When the reactant complex of the gas-phase ligand exchange CoCp2 + Al(CH3)3 → Co(CH3)Cp + Al(CH3)2Cp (multiplicity: doublet) is calculated with ωB97X-D3(BJ), the length of the Co–C bond that is cleaved in the reaction is 2.08 Å, the cobalt-carbon bond order from Mayer analysis for the bond that the reaction breaks is 2.09, the length of the Al–C bond that is cleaved in the reaction is 1.97 Å, the aluminum-carbon bond order from Mayer analysis for the bond that the reaction breaks is 1.06, the r_Co–C (bond formed during the reaction) is 4.98 Å and the Mayer bond order of the new Co–C bond made by the reaction is 0.00.